AlH3(N(CH3)3) adsorbed on Al/Ni-terminated NiAl(110) precovered with 2.4 dmap per nm², 1.64 nm² cell, dmap: 1-dimethylamino-2-propoxide by optB88-vdW//rev-vdW-DF2 (remark: the same calculation in rev-vdW-DF2 missed its lab check on clean surfaces; the layer has a lower arrangement that the search missed; the clean surface's cell may differ in width) -> change in adsorbate binding energy from the clean surface (positive = weakened, negative = strengthened) 0.05 eV
Mo((CH3)3CN)2(N(CH3)2)2 adsorbed on Mo(321) precovered with 1.8 (CH3)3CN per nm², 1.67 nm² cell by rev-vdW-DF2 (remark: this method missed its lab check on clean surfaces; it may split as it lands; an adsorbed state may be short-lived) -> change in adsorbate binding energy from the clean surface (positive = weakened, negative = strengthened) 0.96 eV
CO₂ adsorbed on the Ru(101̄5) surface precovered with 14.8 × 10^14 O atoms/cm², slab area 1.35 × 10⁻¹⁴ cm² per cell by optB88-vdW//rev-vdW-DF2 (remark: the same calculation in rev-vdW-DF2 missed its lab check on clean surfaces; the search may have missed a lower arrangement of the layer; it binds differently on the clean surface) -> change in adsorbate binding energy from the clean surface (positive = weakened, negative = strengthened) 0.83 eV
TaBr5 adsorbed on Al-terminated Al3Ta(110) precovered with 3.6 CH3CH(CH2)CH3 per nm², 1.4 nm² cell by rev-vdW-DF2 (remark: this method missed its lab check on clean surfaces; it binds differently on the clean surface) -> change in adsorbate binding energy from the clean surface (positive = weakened, negative = strengthened) 1.91 eV
atomic H adsorbed on Al-terminated θ-CuAl2(001) precovered with 13.7 H per nm², slab area 1.83 × 10⁻¹⁴ cm² per cell by rev-vdW-DF2 (remark: this method missed its lab check on clean surfaces; the surface itself rearranges; may include a further rebuilding of the surface; the clean surface's cell may differ in width) -> change in adsorbate binding energy from the clean surface (positive = weakened, negative = strengthened) 0.02 eV
Ru(EtCp)2 adsorbed on Al-terminated RuAl(100) precovered with 13.6 H per nm², slab area 1.61 × 10⁻¹⁴ cm² per cell by optB88-vdW//rev-vdW-DF2 (remark: the same calculation in rev-vdW-DF2 missed its lab check on clean surfaces; it binds differently on the clean surface) -> change in adsorbate binding energy from the clean surface (positive = weakened, negative = strengthened) -0.86 eV
SiHI₂ adsorbed on Co/Si-terminated CoSi(100) precovered with 1.3 iPr-amd per nm², 1.56 nm² cell, iPr-amd: N,N'-diisopropylacetamidinate by optB88-vdW//rev-vdW-DF2 (remark: the same calculation in rev-vdW-DF2 missed its lab check on clean surfaces; a bond is so stretched that an adsorbate may be little more than its pieces; the clean surface's cell may differ in width) -> change in adsorbate binding energy from the clean surface (positive = weakened, negative = strengthened) -0.06 eV
C₂H₄(ads) on CO-precovered Ir(211) with a CO areal density of 4.4 × 10^14 cm⁻², slab area 1.82 × 10⁻¹⁴ cm² per cell by RPBE//rev-vdW-DF2 (remark: the same calculation in rev-vdW-DF2 missed its lab check on clean surfaces; the clean surface's cell may differ in width) -> change in adsorbate binding energy from the clean surface (positive = weakened, negative = strengthened) 0.43 eV
H2 adsorbed on Si-terminated Mo3Si(110) precovered with 8.9 Si per nm², 1.35 nm² cell by rev-vdW-DF2 (remark: this method missed its lab check on clean surfaces; it binds differently on the clean surface) -> change in adsorbate binding energy from the clean surface (positive = weakened, negative = strengthened) 0.30 eV
Ni(CH2CHCH2)Cp adsorbed on Ni/Si-terminated NiSi(111) precovered with 1.9 (Cp) per nm², slab area 1.54 × 10⁻¹⁴ cm² per cell by rev-vdW-DF2 (remark: this method missed its lab check on clean surfaces; the clean surface's cell may differ in width) -> change in adsorbate binding energy from the clean surface (positive = weakened, negative = strengthened) -0.05 eV
O2 adsorbed on Rh(211) precovered with 7.5 O per nm², 1.07 nm² cell by optB88-vdW//rev-vdW-DF2 (remark: the same calculation in rev-vdW-DF2 missed its lab check on clean surfaces; an adsorbed state may be short-lived; it may split as it lands) -> change in adsorbate binding energy from the clean surface (positive = weakened, negative = strengthened) 0.99 eV
SiH3CH3 adsorbed on Si-terminated C54-TiSi2(111) precovered with 3.9 (Cp) per nm², slab area 1.82 × 10⁻¹⁴ cm² per cell by r²SCAN+rVV10//rev-vdW-DF2 (remark: the same calculation in rev-vdW-DF2 missed its lab check on clean surfaces; the layer has a lower arrangement that the search missed; the clean surface's cell may differ in width; it binds differently on the clean surface) -> change in adsorbate binding energy from the clean surface (positive = weakened, negative = strengthened) 0.14 eV
adsorbed SiHCl₃ on the silicon-terminated (101̄2) surface of NbSi₂ already bearing 7.8 CH₃ per square nanometer, slab area 1.53 × 10⁻¹⁴ cm² per cell by rev-vdW-DF2 (remark: this method missed its lab check on clean surfaces; the surface itself rearranges; an adsorbed state may be short-lived; may include a further rebuilding of the surface) -> change in adsorbate binding energy from the clean surface (positive = weakened, negative = strengthened) 0.06 eV
H₂ on Al/Ir-terminated IrAl(110) with 11.7 preadsorbed H atoms/nm², slab area 1.02 × 10⁻¹⁴ cm² per cell by optB88-vdW//rev-vdW-DF2 (remark: the same calculation in rev-vdW-DF2 missed its lab check on clean surfaces; it may split as it lands) -> change in adsorbate binding energy from the clean surface (positive = weakened, negative = strengthened) -0.02 eV
PF₃/SiCl-covered δ-Ni₂Si(100) (b < a < c, Ni-terminated, 8.6 SiCl/nm²), slab area 1.05 × 10⁻¹⁴ cm² per cell by rev-vdW-DF2 (remark: this method missed its lab check on clean surfaces; the layer rearranges into a lower form than its reference; it binds differently on the clean surface) -> change in adsorbate binding energy from the clean surface (positive = weakened, negative = strengthened) 1.49 eV
MoO2Cl2 adsorbed on Si-terminated tetragonal MoSi2(112) precovered with 5.6 I per nm², 1.24 nm² cell by rev-vdW-DF2 (remark: this method missed its lab check on clean surfaces; the surface itself rearranges; the layer rearranges into a higher form than its reference, and a lower one may exist; an adsorbed state may be short-lived; the search may have missed a lower arrangement of the layer) -> change in adsorbate binding energy from the clean surface (positive = weakened, negative = strengthened) 1.29 eV
AlH(CH₃)(ads) on (Al,Rh)-terminated RhAl(110) with CH₃(ads) already present at 7.9 nm⁻², slab area 1.01 × 10⁻¹⁴ cm² per cell by optB88-vdW//rev-vdW-DF2 (remark: the same calculation in rev-vdW-DF2 missed its lab check on clean surfaces; the surface itself rearranges; the layer rearranges into a higher form than its reference, and a lower one may exist; a bond is so stretched that an adsorbate may be little more than its pieces) -> change in adsorbate binding energy from the clean surface (positive = weakened, negative = strengthened) 1.32 eV
atomic Al adsorbed on Al/Sc-terminated Al3Sc(111) precovered with 15.3 Al per nm², slab area 2.03 × 10⁻¹⁴ cm² per cell by r²SCAN+rVV10//rev-vdW-DF2 (remark: the same calculation in rev-vdW-DF2 missed its lab check on clean surfaces; an adsorbed state may be short-lived; the clean surface's cell may differ in width) -> change in adsorbate binding energy from the clean surface (positive = weakened, negative = strengthened) 0.47 eV
Ru(CO)₄ adsorbed on the Ru/Si-terminated (110) facet of RuSi with CsCl-type structure at an Cl precoverage of 5.1 per nm², slab area 0.97 × 10⁻¹⁴ cm² per cell by RPBE//rev-vdW-DF2 (remark: the same calculation in rev-vdW-DF2 missed its lab check on clean surfaces; the layer rearranges into a higher form than its reference, and a lower one may exist; it may split as it lands) -> change in adsorbate binding energy from the clean surface (positive = weakened, negative = strengthened) 0.65 eV
WOF₄ adsorbed on (112)-oriented, Si-terminated tetragonal WSi₂ after prior adsorption of 7.2 H atoms/nm², slab area 1.24 × 10⁻¹⁴ cm² per cell by r²SCAN+rVV10//rev-vdW-DF2 (remark: the same calculation in rev-vdW-DF2 missed its lab check on clean surfaces; it binds differently on the clean surface) -> change in adsorbate binding energy from the clean surface (positive = weakened, negative = strengthened) 0.04 eV
AlClI₂ on Al/Co-terminated CoAl(110) with 6.6 preadsorbed Cl atoms/nm², slab area 0.91 × 10⁻¹⁴ cm² per cell by optB88-vdW//rev-vdW-DF2 (remark: the same calculation in rev-vdW-DF2 missed its lab check on clean surfaces; the layer rearranges into a higher form than its reference, and a lower one may exist; an adsorbate has partly split; an adsorbed state may be short-lived) -> change in adsorbate binding energy from the clean surface (positive = weakened, negative = strengthened) 2.31 eV
Rh(CH₂CHCH₂)(CO)₂ adsorbed on Si-terminated MnP-type RhSi(011) (axes b < a < c) precovered with 7.6 I per nm², slab area 1.58 × 10⁻¹⁴ cm² per cell by rev-vdW-DF2 (remark: this method missed its lab check on clean surfaces; an adsorbed state may be short-lived; it binds differently on the clean surface) -> change in adsorbate binding energy from the clean surface (positive = weakened, negative = strengthened) 2.24 eV
SiH3N(CH3)2 adsorbed on Si-terminated IrSi(011) (axes b < a < c) precovered with 7.6 Cl per nm², 1.57 nm² cell by optB88-vdW//rev-vdW-DF2 (remark: the same calculation in rev-vdW-DF2 missed its lab check on clean surfaces; it may split as it lands; a pose with a barely broken bond is lower; an adsorbed state may be short-lived; it binds differently on the clean surface) -> change in adsorbate binding energy from the clean surface (positive = weakened, negative = strengthened) 0.87 eV
SiH₃SiHSiH₃* on Si-terminated CoSi₂(111) at a preadsorbed Cp coverage of 4.0 nm⁻², slab area 1.49 × 10⁻¹⁴ cm² per cell by RPBE//rev-vdW-DF2 (remark: the same calculation in rev-vdW-DF2 missed its lab check on clean surfaces; a bond is so stretched that an adsorbate may be little more than its pieces; the layer rearranges into a higher form than its reference, and a lower one may exist; an adsorbed state may be short-lived; the layer has a lower arrangement that the search missed; the clean surface was searched harder than the layer; the clean surface's cell may differ in width) -> change in adsorbate binding energy from the clean surface (positive = weakened, negative = strengthened) 2.25 eV